An O atom (bonded to 1 H at 0.97 Å and 1 Ga at 1.88 Å with an angle of 107°; bonded to the added H; 6.2 Å into the amorphous InGa3Zn2O8 from the interface) at an O vacancy with added 2 H (charge +4; 6.2 Å into the amorphous InGa3Zn2O8 from the interface) in a stack of a-HfO2/a-InGa3Zn2O8 stack was studied in HSE06 ΔSCF (remark: atoms' shifts narrowly missed their lab check; one small model of the interface; includes a wider rearrangement of the stack; atoms move off their sites; the passivant doesn't stay bonded at the defect), where its ΔE_B(O 1s) relative to the same atom in the defect-free system equals 1.52 eV.